Formula  Theory  d$_{reactant}$(W-N), leaving ligand [Å]  Σ(Wiberg-Mayer bond orders) to the leaving ligand  Compliance-based force constant of the bond that breaks [N/m]  Q$_{Bader}$(L), L = leaving ligand, reactant geometry [e]  Unrelaxed electronic dissociation energy [kJ/mol]
gas-phase reaction W(NtBu)2(NEtMe)2 → W(NtBu)2(NEtMe) + NEtMe  PBE0-D3(BJ)  1.961  0.90  374  -0.49  378